At the HSE03 level, LaY3O4I4 [I4mm] (remark: doubtful: it includes the strain energy of another functional's geometry) shows an energy of mixing from LaOI and YOI in the P4/nmm structure of 10.62 meV/atom.